Computed values

| Formula | Space group | Case | Functional | Result |
|---|---|---|---|---|
| monoclinic HfGe₂TiO₈ | C2/m | (010) plane strained biaxially by -2% | HSE06 | calculated lowest direct bandgap 3.164 eV |
| tetragonal lead molybdenum tungsten oxide (Pb₂MoWO₈) | I4̄ | uniaxial strain ∥ [110]: -1% | HSE06@PBE | calculated energy gap 3.98 eV |
| tetragonal Ge₂SnMgO₄ | P4mm | under an applied pressure of 1.5 GPa | LDA | cell volume per atom 13.9 Å3/atom |
| monoclinic Pb₆OSe₅ | C2/m | - | r2SCAN | calculated lowest direct bandgap 0.671 eV |